Calculated properties

When a defect pair of Sc on the Ga site and Fe on the Ga site in wurtzite gallium nitride (charge 0, spin 5/2, about C1 symmetry, nucleus: Ga with 4 N at 1.94 to 1.95 Å, 3.16 Å from the atom with the most spin, mean of 2 alike) is calculated with HSE06 hybrid DFT (remark: the isotropic part lacks core polarization), the ⁶⁹Ga isotropic hyperfine coupling is 6.38 MHz and the ⁶⁹Ga anisotropic hyperfine parameter b (A∥ = a + 2b) is 0.94 MHz.